CdBe4S5 [No. 160] by PBEsol → volume per atom 16.0 A^3/atom